HSE predicts that In3Al2B3P8 (P222) (under biaxial strain of +1% in the (010) plane) has a theoretical smallest direct gap of 1.356 eV.

HSE gives Ag4Si2TeSe5 (Cm) a theoretical smallest direct gap of 0.830 eV.